We ran r²SCAN+rVV10 on a free-standing (100) film of 6 cation layers cut from antipolar orthorhombic (Pbca) Hf0.5Zr0.5O2 (indexed on a 10.0 × 5.2 × 5.1 Å cell, Hf and Zr in alternate planes, with 2 HCl taken up on each face per 27 Å² cell) (remark: not checked against measurements; sensitive to the arrangement of H) and found that its abs(E_vac(top face) − E_vac(bottom face)) is 0.00 eV.